Calculated properties

monoclinic HfO2 (P21/c), vacancy of O next to interstitial H, charge -2, spin 1/2, on the O site with 4 Hf at a mean 2.20 Å, about C1 symmetry, nucleus: Hf with 7 O at 2.05 to 2.33 Å and 1 H at 2.49 Å, 5.67 Å from the atom with the most spin / DD-PBE0 on HSE06 geometries (remark: hardly checked against measurements for such a metal; the orbital term is left out, and may be large; the isotropic part lacks core polarization) / isotropic component of the ¹⁷⁷Hf hyperfine tensor: 11.7 MHz / axial part (A∥ − A_iso)/2 of the ¹⁷⁷Hf hyperfine tensor: 0.22 MHz